Sr2PdPtBi4 (space group Amm2)
functional: r²SCAN+rVV10
absorption of a small sphere in water (400 to 700 nm): 21 μm²/μm³
absorption of a small sphere in water (700 to 1350 nm): 7.2 μm²/μm³